Simulation summary

formula, space group, method, enthalpy of formation [eV/atom]
NbW2Ge2Si4, Fmm2, HSE, -0.3